Calculated properties

Compound; Case; Theory; Distance from the Cr atom to its nearest neighbour, O (charge -1) [Å]; Distance from the Cr atom to its nearest neighbour, O (charge -2) [Å]
trigonal FOY; Cr interstitial (Crᵢ); DD-RSH-CAM; 2.29; 2.28